First-principles data

formula & symmetry & functional & result \\
\hline
Zr$_3$TiN$_4$H$_4$ & No. 107 & PET-MAD-S 1.6 (machine-learned potential) & formation energy -1.05 eV/atom \\
ZnSnAsSb & No. 9 & HSE06 hybrid DFT & theoretical smallest direct gap 0.436 eV \\
Au5Ag3In6Sn2 & Pmm2 & r2SCAN meta-GGA & density of states within about 0.4 eV of the Fermi level 0.311 states/eV per atom \\
Li2AgAsSe4 & I-42m & GGA-PBEsol & bulk modulus 36 GPa \\